First-principles data

Q: What does rVV10 give for Bi2SSc2Tl2 (I4/mmm, tetragonal)?
A: The formation energy is -0.67 eV/atom.

Task: estimate the DFT-PBEsol result for Br2ITl (P63/mmc, hexagonal) (remark: without LO-TO splitting).
Answer: highest zone-center phonon frequency 207 cm-1

Task: estimate the rVV10 result for C23H6F10O2S2 (P-1, triclinic) (at 2 GPa).
Answer: longest distance from F to its first shell of neighbours 1.357 Å and change in volume -9.164 %

Task: estimate the rev-vdW-DF2 result for MnS2 (Fmm2, orthorhombic) (remark: doubtful: it relaxed to a cell whose proportions differ from the given one's by over 8%).
Answer: reflectance at 589 nm 48.91 %, refractive index at 589 nm 3.837, extinction coefficient at 589 nm 2.577, refractive index at 193 nm 1.107 and extinction coefficient at 193 nm 1.559
Experiment gives MnS2 (hauerite, Pa-3) a refractive index of 2.69 (at 671 nm).

Task: estimate the PET-MAD-S 1.6 (machine-learned potential) result for GeIn2Te4 (I-4m2, tetragonal).
Answer: volume 30.8 Å³/atom

Q: What does LC-ωPBE give for Mn2O6SnZn (R3, rhombohedral) (no spin) (remark: doubtful)?
A: The calculated smallest direct gap is 7.317 eV.

Q: What does PBE0 give for Cl2GeSeSr4 (P2/m, monoclinic)?
A: The calculated smallest direct gap is 1.114 eV and the median energy of the optical transitions is 4.506 eV.

Task: estimate the DFT-HSE06 result for Au3Co2Cu5Fe2 (Cm, monoclinic) (-1% biaxial strain in the (001) plane).
Answer: net magnetic moment 0.87 μB/atom

Q: What does DFT-r2SCAN give for FePd2Zr (I4/mmm, tetragonal)?
A: The formation energy is -0.47 eV/atom.

Task: estimate the DFT-r2SCAN result for CaHHgP (P63mc, hexagonal).
Answer: mean electron effective mass 0.26 m_e

Task: estimate the BEEF-vdW result for As4CaCu4MgSr2 (C2/m, monoclinic).
Answer: calculated band gap 0.00 eV

Q: What does DFT-r2SCAN give for HLuOSe (P21/m, monoclinic)?
A: The elastic Debye temperature is 293.2 K.